[r2SCAN+SOC] MgZr4N5 in Immm: DOS near EF (about ±0.2 eV) = 0.234 states/eV per atom
[HSEsol] IrB in Cmcm: DOS near EF (about ±0.2 eV) = 0.073 states/eV per atom
[hybrid DFT (HSE06)] ReNi4 in I4/m: DOS near EF (about ±0.2 eV) = 0.344 states/eV per atom, isotropic shear modulus μ (Hill approximation) = 128.8 GPa, Hill Young's modulus EH = 333.5 GPa, elastic stiffness constant C11 = 398.8 GPa, elastic stiffness constant C12 = 192.4 GPa, elastic stiffness constant C13 = 216.6 GPa
[hybrid DFT (HSE06)] MoW2Se3Te3 in P3m1, at 4 GPa: DOS near EF (about ±0.2 eV) = 0.219 states/eV per atom